Computed values

[GGA-PBEsol] rhombohedral Ba₄La₃YTe₈ [R3̄m, rhombohedral], point defect Sr_{Ba} (site 1 of 2), on 1 of 8 sublattice sites: density of states within about 0.4 eV of the Fermi level = 0.510 states/eV per atom